Simulation summary

HSE06 run on triclinic Mg₂PbGePAs₃ (#1) finished: formation energy per atom = -0.3 eV/atom
r²SCAN+rVV10 run on rhombohedral Al₂GaB₆ (#166) finished: formation energy per atom = 0.1 eV/atom
PET-OMat-S (machine-learned potential) run on HfAuAl (P63/mmc) finished: formation energy per atom = -0.6 eV/atom
optB86b-vdW run on cubic PdAg₇ (#225) finished: formation energy per atom = 0.0 eV/atom
SevenNet-l3i5 (machine-learned potential) run on tetragonal SrAg₅Cd (#119) finished: formation energy per atom = -0.2 eV/atom
HSE06 run on ZnLuGaSe2STe (P1) finished: formation energy per atom = -1.0 eV/atom
SOGGA run on tetragonal MgZn₂S₂Se (#119) finished: formation energy per atom = -0.9 eV/atom
LDA run on trigonal HfNb₂Si₂C₅ (#156) (remark: doubtful: it includes the strain energy of another functional's geometry) finished: formation energy per atom = 0.0 eV/atom
OFR2 run on tetragonal HfTiSb (#129) (remark: doubtful: it includes the strain energy of another functional's geometry) finished: formation energy per atom = -0.5 eV/atom
LAK run on Ba2Pt3 (P-3m1) (remark: doubtful: it includes the strain energy of another functional's geometry) finished: formation energy per atom = -0.7 eV/atom
AM05 run on orthorhombic Sr₂K₂AsPO₈ (#38) (remark: doubtful: it includes the strain energy of another functional's geometry) finished: formation energy per atom = -2.3 eV/atom
r²SCAN+SOC run on tetragonal NbTa₂Mo₅ (#139) finished: formation energy per atom = -0.2 eV/atom
LDA+SOC run on monoclinic Fr₂PI₃Br₂ (#8) (remark: doubtful: it includes the strain energy of another functional's geometry) finished: formation energy per atom = -1.1 eV/atom
MS1 run on NbSiP (P4/nmm) finished: formation energy per atom = -0.6 eV/atom
r²SCAN+rVV10 run on monoclinic Al₃GaSnSb₂Te (#8) (remark: doubtful: it includes the strain energy of another functional's geometry) finished: formation energy per atom = -0.2 eV/atom
LDA run on monoclinic Sn₆S₂Se₃Te (#10) (remark: doubtful: it includes the strain energy of another functional's geometry) finished: formation energy per atom = -0.4 eV/atom
PBEsol run on triclinic ordered Hf₀.₇₅Zr₀.₂₅O₂ (#1) finished: formation energy per atom = -3.6 eV/atom
r²SCAN run on monoclinic K₂CrOCl₅ (#8) finished: formation energy per atom = -1.7 eV/atom
PBEsol run on monoclinic Ga₄AlInAs₂Sb₄ (#5) finished: formation energy per atom = -0.2 eV/atom
PBEsol run on tetragonal Ca₃AuSn₂ (#123) finished: formation energy per atom = -0.7 eV/atom
rev-vdW-DF2 run on rhombohedral CsRb₂InI₆ (#146) finished: formation energy per atom = -1.4 eV/atom
RPA@r²SCAN run on rhombohedral PbSc₂SnO₆ (#146) finished: formation energy per atom = -2.7 eV/atom
r²SCAN run on YPdSi2 (R-3m) finished: formation energy per atom = -0.8 eV/atom
HSE06 run on triclinic Ba₂Ra₄As₃I₃ (#2) finished: formation energy per atom = -1.6 eV/atom
LDA run on tetragonal Zr₂PdGe (#123) finished: formation energy per atom = -0.7 eV/atom
LDA run on PbMgSnTe3 (Imm2) (remark: doubtful: it includes the strain energy of another functional's geometry) finished: formation energy per atom = -0.5 eV/atom
RPA@r²SCAN run on tetragonal ZrSi₄C₅ (#82) finished: formation energy per atom = -0.2 eV/atom
MACE-MPA-0 (machine-learned potential) run on tetragonal TaRu₃ (#139) finished: formation energy per atom = -0.1 eV/atom
PBEsol run on tetragonal In₂GaPAs₂ (#119) finished: formation energy per atom = -0.2 eV/atom
r²SCAN+rVV10 run on Co3Ag2Ru3 (P3m1) (remark: not the ground state) finished: formation energy per atom = 0.3 eV/atom
PET-OMAD-S (machine-learned potential) run on monoclinic Na₃Ir₃Se₅S (#8) finished: formation energy per atom = -0.6 eV/atom
MACE-MPA-0 (machine-learned potential) run on cubic WIr₃ (#221) finished: formation energy per atom = -0.3 eV/atom